Computed values

GaInN<sub>2</sub> (P3m1, no. 156), neutral missing In atom (site 2 of 3), 36-atom cell, chemical potentials of the pure elements / GGA-PBE / formation energy 5.90 eV
D022 tantalum trialuminide, neutral Ta-on-Al antisite (site 2 of 2), 36-atom supercell, Ta-rich conditions / PET-OMat-S (machine-learned potential) / formation energy 0.77 eV
AlInCTe (R3m, no. 160), neutral missing In atom, 28-atom cell, chemical potentials of the pure elements / GGA-PBEsol (remark: doubtful) / formation energy -0.15 eV
HfPtS2Se2 (Pm), neutral S vacancy (next to 1 Hf and 2 Pt), 24-atom cell, from the pure elements / rev-vdW-DF2 / formation energy 1.83 eV
Ge<sub>2</sub>Si<sub>5</sub> (Imm2, no. 44), neutral Cu at an interstitial site, 28-atom supercell, Si-rich conditions / SCAN (remark: doubtful: it includes the strain energy of another functional's geometry) / formation energy 1.49 eV
Ga<sub>3</sub>PdLa (I-4m2, no. 119), neutral missing Pd atom, 25-atom cell, chemical potentials of the pure elements / DFT-LDA / formation energy 1.78 eV
Ti<sub>8</sub>C<sub>5</sub> (R-3m, no. 166), neutral missing C atom (site 1 of 3), 26-atom supercell, Ti-rich conditions / r²SCAN+D3(BJ) / formation energy 0.88 eV
rocksalt lead selenide, neutral Se-on-Pb antisite, 32-atom supercell, Pb-rich conditions / optB88-vdW (remark: doubtful: it includes the strain energy of another functional's geometry) / formation energy 3.87 eV
Ba2SrTi3O9 (Pmm2), neutral O vacancy (site 1 of 6), 30-atom cell, from the pure elements / GGA-PBE / formation energy 5.36 eV
disilicon dinitride oxide (Cmc2<sub>1</sub>, no. 36), neutral missing O atom, 30-atom cell, chemical potentials of the pure elements / GGA-PBE (remark: doubtful: it includes the strain energy of another functional's geometry) / formation energy 5.17 eV
chalcopyrite silver indium selenide, neutral In self-interstitial, 32-atom cell, chemical potentials of the pure elements / r²SCAN (remark: doubtful) / formation energy 1.70 eV
In4AlGaN6 (Cm), neutral native N interstitial (N_i), 36-atom supercell, referenced to the pure elements / DFT-LDA (remark: doubtful: it includes the strain energy of another functional's geometry) / formation energy 1.99 eV
SnGeO4 (Cmmm), neutral Li interstitial, 24-atom cell, from the pure elements / GGA-PBEsol / formation energy -0.53 eV
InGa5As6 (Pmm2), neutral As interstitial, 24-atom cell, from the pure elements / MACE-MPA-0 (machine-learned potential) / formation energy 2.54 eV
SnSi4C5 (I-4), neutral Si vacancy, 30-atom cell, from the pure elements / GGA-PBEsol / formation energy 8.11 eV
C49 HfSi2 (Cmcm), neutral Si vacancy (next to 6 Hf and 2 Si), 30-atom cell, Hf-rich / WC (remark: doubtful: it includes the strain energy of another functional's geometry) / formation energy 0.05 eV
Ti3Co3Ge2Si (P3), neutral Co-on-Ti antisite, 27-atom cell, from the pure elements / r²SCAN+rVV10 / formation energy 2.12 eV
MoWSe<sub>4</sub> (P-6m2, no. 187), neutral Se-on-Mo antisite, -1.2% biaxial (0001) strain, 24-atom supercell, elemental reference states / PET-OMat-S+D3(BJ) (machine-learned potential) / formation energy 4.81 eV
Sn<sub>3</sub>GeSe<sub>8</sub> (C2/m, no. 12), neutral missing Sn atom (site 1 of 2), 24-atom cell, chemical potentials of the pure elements / PBE+D3(BJ) / formation energy 2.96 eV
Ta<sub>2</sub>LuYO<sub>8</sub> (P2, no. 3), neutral Lu self-interstitial, 24-atom cell, chemical potentials of the pure elements / optB88-vdW (remark: doubtful: it includes the strain energy of another functional's geometry) / formation energy 3.00 eV
CdPb<sub>3</sub>Te<sub>4</sub> (R-3m, no. 166), neutral Pb-on-Te antisite (next to 6 Pb), 32-atom cell, chemical potentials of the pure elements / GGA-PBEsol (remark: doubtful) / formation energy 2.05 eV
Cd<sub>2</sub>SeTe (R3m, no. 160), neutral missing Te atom, -1.2% biaxial strain in the (0001) plane (cubic {111}), 28-atom supercell, referenced to the pure elements / LAK (remark: doubtful: it includes the strain energy of another functional's geometry) / formation energy 1.70 eV
GeSiCSn (P3m1), neutral Sn interstitial, 36-atom cell, from the pure elements / PET-OMat-S (machine-learned potential) / formation energy 4.40 eV
InScYN<sub>3</sub> (I4mm, no. 107), neutral Sc-on-Y antisite, 30-atom cell, chemical potentials of the pure elements / r²SCAN (remark: doubtful: it includes the strain energy of another functional's geometry) / formation energy -0.53 eV
Ga4TeSe2S (P3m1), neutral S vacancy (site 1 of 2), 48-atom cell, from the pure elements / optB88-vdW (remark: doubtful: it includes the strain energy of another functional's geometry) / formation energy 3.33 eV
CaKCO<sub>3</sub>F (P-6m2, no. 187), neutral missing Ca atom, 28-atom cell, chemical potentials of the pure elements / r²SCAN / formation energy 11.06 eV
MoZrS<sub>3</sub>Te (P3m1, no. 156), neutral Te-on-Mo antisite, 24-atom cell, chemical potentials of the pure elements / PBE+D3(BJ) / formation energy 4.53 eV
thallium bismuth sulfide (R-3m, no. 166), neutral Bi-on-Tl antisite, +1.5% biaxial (0001) strain, 28-atom supercell, elemental reference states / GGA-PBE / formation energy 1.05 eV
In<sub>6</sub>PAs<sub>5</sub> (P3m1, no. 156), neutral P-on-As antisite (site 2 of 5), 36-atom cell, chemical potentials of the pure elements / PET-MAD-S 1.6 (machine-learned potential) / formation energy 0.02 eV
Al<sub>6</sub>Cu<sub>2</sub>NiCo (P3m1, no. 156), neutral missing Al atom (next to 6 Al, 3 Co and 3 Cu), 30-atom cell, chemical potentials of the pure elements / GGA-PBEsol / formation energy 2.90 eV
A-lanthanum oxide, neutral Cu at an interstitial site, (0001) biaxial strain ε = +2%, 30-atom cell, O-rich limit / GGA-PBE / formation energy 3.93 eV
InGaNAs (R3m), neutral N interstitial, under -1% of biaxial strain in the (0001) plane (on the ordered crystal's own axes), 28-atom cell, from the pure elements / GGA-PBE / formation energy 2.38 eV